First-principles data

As substituting for Mn in MnN [I4/mmm] (1 in 16) was studied in HSE06, where its near-Fermi-level density of states (DOS, window half-width ≈ 0.4 eV) equals 0.180 states/eV per atom, its spin polarization near the Fermi level equals 17.58 %, its total spin magnetic moment of the cell equals 2.906 μ_B and its largest local spin magnetic moment μ_spin equals 4.210 μ_B.

The point defect Sb_Ge (next to 2 Ge and 2 Sn) in Sn5Ge5Si2 [#6] (1 in 10) was studied in r2SCAN, where its near-Fermi-level density of states (DOS, window half-width ≈ 0.4 eV) equals 0.173 states/eV per atom.

HfZrTa2Se8 [#8] was studied in LDA, where its near-Fermi-level density of states (DOS, window half-width ≈ 0.4 eV) equals 0.422 states/eV per atom.

Within SOGGA, Sb substituting for Ge in YGe [Pnma] (1 in 16) is found to have a near-Fermi-level density of states (DOS, window half-width ≈ 0.4 eV) of 0.492 states/eV per atom.